Simulation summary

[r²SCAN+rVV10] Hf2Ni2AlSb (#122), (010) surface plane, 10.5 Å thick film: surface energy = 2.31 J/m²
[HSE03] IrCoCuAl (#216), (110) surface plane, 6.2 Å thick film: work function = 4.78 eV
[r²SCAN] BaPd4Ge4 (I4/m): lattice constant a = 8.655 Å, lattice constant c = 4.809 Å, density = 7.868 g/cm³, mean distance to the nearest neighbour = 2.603 Å, shortest distance between two atoms = 2.503 Å
[r²SCAN] Li2CdGeS4 (#42) (remark: doubtful): hole mass (harmonic mean over directions) = 0.895 m_e
[PET-OMat-S (machine-learned potential)] Ru4CoNi3Al8 (#139): energy of formation = -0.70 eV per atom
[r²SCAN+D3(BJ)-ATM] Y4PdGa12 (#229), neutral Ga-on-Y antisite (GaY), vs. pure elements, 34 atoms/cell (remark: doubtful): defect formation energy = 3.89 eV
[MACE-MPA-0 (machine-learned potential)] YCo2Si2 (#139), (100) surface plane, 7.7 Å thick film: surface energy = 1.98 J/m²
[HSEsol] InBN2 (#122), (110) surface plane, 6.3 Å thick film: ionization potential = 5.45 eV